{"compound": "Si: the Si(001) surface with 1 Al, 2 O and 1 H added, structure cbda5e", "method": "PBEsol", "E_rel (start = 0) [eV]": 1.02}